Computed values

PBEsol on r2SCAN+rVV10 geometries predicts that a Pca2_1 HfO2 (110) slab in vacuum (8 cation layers) (polar axis c, with 3 H2O taken up on each face per 36 Å² cell) (remark: the same calculation in r2SCAN+rVV10 missed its lab check) has a surface energy (mean of both faces, relative to the crystal and free H2O at 0 K) of -0.4 J/m² and an energy change from the bare film (per H2O taken up, negative if favorable) of -1.600 eV.